Calculated properties

## V_O near the orthorhombic Hf0.5Zr0.5O2(100)/amorphous SiO2 interface, 0.4 Å into the orthorhombic Hf0.5Zr0.5O2 from interface 2, at a site bonded to 1 Hf + 1 Zr, Fermi level at the VBM of orthorhombic Hf0.5Zr0.5O2, against O2 molecules
HISS results
remark: one site in one model; not checked against measurements
ΔHf (q = +2): -3.82 eV
ΔHf (q = +1): 1.46 eV
ΔHf (q = 0): 6.67 eV

## CH2CH* → C2H2* + H* on Cu(111)
r²SCAN+rVV10//rev-vdW-DF2 results
remark: not checked against measurements
reaction energy E_rxn, non-interacting separate adsorbates: -0.16 eV

## cleavage by aqueous HF of the Si–N bond of Si(NH2)2-NH in cyclic Si(NH2)2NH(SiH2NH)3, a cluster model for silicon nitride, plus 3 explicit H2O, etchant conc. 1 M, proceeding associatively
ωB97M-V/C-PCM//B3LYP-D4 results
remark: this method missed its lab check; probably overstates the barrier, as another protonated group would leave first; ωB97M-V's Si-N barriers are far below those from measured etch rates
activation free energy at 25 °C (largest rise from the reactants or any earlier minimum): 58.8 kJ mol⁻¹
base-10 logarithm of the per-bond Eyring rate in s⁻¹ at 25 °C and an etchant concentration of 1 mol L⁻¹: 2.5

## In-Ga-Zn oxide (amorphous, 5:1:6 metal atomic ratio), Ga atom (neighbours O at 1.79, 1.84, 1.85 and 1.90 Å; nearest metal Zn at 2.79 Å), quenched sample no. 2, free of defects
HSE06 ΔSCF on r²SCAN geometries results
remark: not checked against measurements; a learned potential made the glass
EB(Ga 2p) − ⟨EB(Ga 2p, defect-free film)⟩: -0.14 eV

## Hf(NEt2)4 adsorbed on amorphous SiO2 with 4.1 F per nm², coverage 0.69 per nm², intact
r²SCAN+rVV10 results
remark: one small patch, and a learned potential made the glass; the surface is metastable, as it has a lower form
net Bader charge of the adsorbate: 0.11 e
adsorption-induced vacuum level shift: -1.03 eV

## diamond cubic silicon (space group Fd-3m, no. 227), substitutional C adjacent to substitutional Zn, charge 0, spin 1, about C3v symmetry, nucleus: Si with 4 Si at 2.35 to 2.37 Å, 2.35 Å from the atom with the most spin, mean of 6 alike
hybrid DFT (HSE06) results
Voronoi atomic spin population ρ: 0.043 electrons
s contribution to the site's PAW-sphere spin magnetisation: 0.001 electrons
spin-up minus spin-down p occupation in the atom's PAW sphere: 0.015 electrons
Nd↑ − Nd↓ in the atom's PAW sphere: 0.003 electrons

## free pair of neutral lutetium and gold atoms, lowest-lying state found, measured from the free-atom dissociation limit
scalar-relativistic MP2 results
remark: not checked against measurements
two-body interaction energy at 0.45 Å separation: 7441.9 eV
two-body interaction energy at 0.9 Å separation: 480.3 eV
two-body interaction energy at 1 Å separation: 288.6 eV
two-body interaction energy at 1.1 Å separation: 177.2 eV
two-body interaction energy at 1.2 Å separation: 110.4 eV
two-body interaction energy at 1.3 Å separation: 69.41 eV

## tungsten carbide (WC) (space group P-6m2, no. 187), suspended (11-20)-oriented film, 1.75 nm in thickness,, thickness of 12 atomic planes
DFT (r2SCAN) results
remark: not checked against measurements; magnetic here, unlike the bulk, perhaps spuriously
excess energy with respect to bulk at 0 K: 0.298 eV per atom
surface excess energy based on nominal area at 0 K: 4.00 J m⁻²

## amorphous HfO2 surface with an OH density of 6.7 nm⁻², reaction O-H* + Ta(NMe2)5 → O-Ta(NMe2)4* + HNMe2 (first ligand exchange), 1.19 nm² surface cell
HSE06-D3(BJ)//r²SCAN+rVV10 results
remark: r2SCAN+rVV10 missed its lab check on barriers; a barrierless path may exist; one patch of a glass that a learned potential made
transition-state energy relative to the separated reactants: -1.31 eV
reverse barrier from the adsorbed products: 0.64 eV
overall reaction barrier, maximum energy rise from any state to a subsequent state, including product desorption: 0.15 eV

## (0001) face of beta-Si3N4 covered with 6.0 OH and 6.0 NH per nm², ordered monolayer of the aminosilane C6H17NSi (O-H* + R-SiMe2(NMe2) → O-SiMe2R* + HNMe2, R = ethyl), 1-molecule cell, 2 molecules/nm²
rev-vdW-DF2 results
remark: not checked against measurements
energy of reaction per attached molecule starting from the unfunctionalised substrate and the gas (negative if downhill): -1.02 eV
SAM formation energy per area vs the unfunctionalized surface and gas-phase precursor (favorable when negative): -2.0 eV/nm²

## 4H-SiC/SiO2 heterostructure formed on the polar faces (model no. 2), mean line of the regular C atoms inside the 4H-SiC in a stack
PBEsol on HSE06 geometries results
remark: one small model of the interface
standard deviation of per-atom C 1s shifts in the initial-state approximation: 0.08 eV

## NH2/OH/NH-terminated amorphous Si2N2O (1.7, 3.4 and 3.4 groups/nm², respectively), reaction O-H* + Ge2H6 → O-GeH2(GeH3)* + H2, 1.18 nm² supercell
ωB97M-V//r²SCAN+rVV10 results
remark: r2SCAN+rVV10 missed its lab check on barriers; its edge-sharing tetrahedra may be unusually reactive; one patch of a glass that a learned potential made; the slab has a lower form
Ea from the adsorbed state: 1.91 eV
transition-state energy relative to the separated reactants: 1.35 eV

## reaction CpH* → (Cp)* + H* on Si-terminated TiSi(210) (axes b < c < a)
harmonic transition-state theory on rev-vdW-DF2 results
remark: this method missed its lab check on barriers; the saddle is mainly another motion than the bond's breaking
log10(kf/s⁻¹) at 200 °C: 9.8
log10(kf/s⁻¹) at 300 °C: 10.4
log10(kf/s⁻¹) at 400 °C: 10.8
300 °C reverse rate constant per site at unit coverages, log10(k/s⁻¹): 3.7
log10 of the reactive sticking coefficient at 300 °C: -0.1

## C2H4* → CH2CH* + H* on Rh(111)
r²SCAN+rVV10//rev-vdW-DF2 results
remark: not checked against measurements; the slab's lower magnetic state isn't used
reaction energy E_rxn, non-interacting separate adsorbates: -0.17 eV

## an antiparallel bilayer of SnS2 in AbC AcB stacking, under a vertical pressure of 2 GPa, sites lettered from the bottom, anions in capitals
DFT-LDA results
remark: not checked against measurements
valence-band maximum (VBM) vs. vacuum above the slab: -6.682 eV
conduction band minimum relative to the top vacuum level: -5.480 eV

## CoCl2* → CoCl* + Cl* on Co(0001)
rev-vdW-DF2 results
remark: this method puts whole depositions too far uphill
reaction energy E_rxn, non-interacting separate adsorbates: 0.04 eV

## amorphous InGaZnO4 with a low mass density of 4.75 g cm⁻³, O atom (bonded to 1 In, 2 Ga and 1 Zn at 1.91 to 2.25 Å), quenched sample no. 7, free of defects
DFT (r2SCAN) results
remark: such values missed their lab check; a learned potential made the glass
C_Q (e²qQ/h) of ¹⁷O: -3.42 MHz
EFG tensor asymmetry: 0.73

## Mo(CO)6 adsorbed on Mo(110)
detailed balance with unit sticking on optB88-vdW//rev-vdW-DF2 results
remark: the same calculation in rev-vdW-DF2 missed its lab check on binding energies
log10(kd/s⁻¹) for desorption at 200 °C: -27.9
log10(kd/s⁻¹) for desorption at 300 °C: -19.6
log10(kd/s⁻¹) for desorption at 400 °C: -13.8

## HNEt2 adsorbed on bare monoclinic ZrO2(-111), coverage 0.75 × 10¹⁴ cm⁻², molecular state
r²SCAN+rVV10 results
binding energy to the surface (negative if bound): -1.55 eV

## 4H-SiC(0001), with one H on each top Si atom, after adsorbing 6.1 HF per nm², 0.98 nm² surface cell
r²SCAN+rVV10 results
remark: a rebuilt layer, which a real surface needn't reach; on the hexagonally stacked one of this polytype's two terraces
⟨q_Bader⟩, added H, CN_C = 1: 0.01 e
mean bonded H-C interatomic distance, added H attached to 1 C: 1.086 angstrom

## CH2CHCCH on the Ni/Si-terminated NiSi(010) surface (b < a < c setting)
detailed balance with unit sticking on optB88-vdW//rev-vdW-DF2 results
remark: the same calculation in rev-vdW-DF2 missed its lab check on binding energies
log10(kd/s⁻¹) for desorption at 200 °C: -15.2
log10(kd/s⁻¹) for desorption at 300 °C: -9.1
log10(kd/s⁻¹) for desorption at 400 °C: -4.9

## free pair of neutral potassium and iodine atoms, lowest-energy state found, separate α and β spatial orbitals
scalar-relativistic r²SCAN results
⟨S²⟩(R = 1.2 Å): 2.00
⟨S²⟩(R = 1.3 Å): 2.00
⟨S²⟩(R = 1.4 Å): 0.00
⟨S²⟩(R = 1.5 Å): 0.00
⟨S²⟩(R = 1.6 Å): 0.00
⟨S²⟩(R = 1.8 Å): 0.00

## the gas-phase reaction SiH3(OMe) → SiH2(OMe) + H
ωB97M-V//PBE0-D3(BJ) results
bond dissociation enthalpy at 298 K: 388.9 kJ mol⁻¹
ΔGr at 298 K and 1 bar: 352 kJ mol⁻¹
ΔGr at 500 K and 1 bar: 327 kJ mol⁻¹
ΔGr at 700 K and 1 bar: 300 kJ mol⁻¹

## Si–N bond-breaking reaction between H3PO4 and SiF3-NH2 (silicon nitride in the cluster approximation) under aqueous conditions, plus 3 explicit H2O, etchant conc. 1 M, proceeding associatively
PBE0-D3(BJ)/SMD//B3LYP-D4 results
remark: this method missed its lab check; another path, with a much lower barrier, may be taken instead; ωB97M-V's Si-N barriers are far below those from measured etch rates
activation free energy at 25 °C (largest rise from the reactants or any earlier minimum): 67.2 kJ mol⁻¹
base-10 logarithm of the per-bond Eyring rate in s⁻¹ at 25 °C and an etchant concentration of 1 mol L⁻¹: 1.0